Simulation summary

Task: estimate the HSE06 hybrid DFT result for a thin film exposing the (10-10) face of AuBi (~12 Å thick).
Answer: DOS within ~0.2 eV of EF 0.334 states/eV per atom

Task: estimate the r2SCAN meta-GGA result for Ca2Pb4Te2Se3S (Pmmm).
Answer: formation energy from the elements -1.10 eV/atom

Q: What does r2SCAN+D3(BJ)-ATM give for Sb substituting for Se (site 1 of 5) in HfSSe (P1) (1 in 10) (remark: doubtful: it includes the strain energy of another functional's geometry)?
A: The substitution energy is 2.89 eV.

Q: What does HSE06 hybrid DFT give for the point defect F(C) (next to 2 Ta and 4 Ti) in TaTi4C5 (I4/m, tetragonal) (site fraction 1/15)?
A: The DOS within ~0.4 eV of EF is 0.183 states/eV per atom.

Q: What does DFT (PBEsol) give for the point defect S(i)[0] in RbKSb2S4 (C2, monoclinic) (vs. pure elements, 32 atoms/cell)?
A: The formation energy E_f is 0.61 eV.

Q: What does DFT (PBEsol) give for the point defect Al(i)[0] in Sc12TiAl3 (P4/mmm, tetragonal) (vs. pure elements, 32 atoms/cell)?
A: The formation energy E_f is 1.44 eV.

Task: estimate the PBEsol+D3(BJ) result for CdSn5O6 (Pm, monoclinic).
Answer: DOS within ~0.4 eV of EF 0.107 states/eV per atom

Task: estimate the SevenNet-l3i5 (machine-learned potential) result for the point defect As(Si) in Al2SiSe (I-42d, tetragonal) (site fraction 1/8).
Answer: substitution energy -1.04 eV

Q: What does HSE03 give for the (10-10) surface of SrNiCu2Ga4 (R-3m, rhombohedral) (slab thickness = 4.7 Å) (remark: doubtful)?
A: The DOS within ~0.2 eV of EF is 0.318 states/eV per atom.

Q: What does SevenNet-0 (machine-learned potential) give for Ag2In2GeO6 (C2/m)?
A: The bulk elastic modulus is 88 GPa.

Q: What does HISS+SOC give for the (11-20) surface of In3Ga2P2Sb3 (R3m, rhombohedral) (slab thickness = 6.5 Å)?
A: The CBM depth below vacuum is 4.43 eV.

Task: estimate the SCAN result for a nanosheet of Pt3S2Se4 (remark: doubtful: it includes the strain energy of another functional's geometry).
Answer: formation energy from the elements -0.50 eV/atom

Task: estimate the optB86b-vdW result for a (100) film of BaCuSF (about 8 Å thick, with Br for the outermost F).
Answer: VBM depth below vacuum 4.87 eV

Task: estimate the PBEsol+DMFT result for Sr2RuNbO6 (Fm-3m, cubic).
Answer: largest long-lived d-shell local moment in the paramagnetic state 0.798 Bohr magnetons and maximum instantaneous local moment of a d shell 1.407 Bohr magnetons

Task: estimate the r2SCAN+SOC result for the (11-20) surface of Mg3Pd (P63/mmc, hexagonal) (slab thickness = 9.2 Å).
Answer: calculated band-gap energy 0.00 eV

Task: estimate the r2SCAN meta-GGA result for the (11-20) surface of RbCoBiCl6 (P312, trigonal) (slab thickness = 10.0 Å).
Answer: CBM depth below vacuum 4.82 eV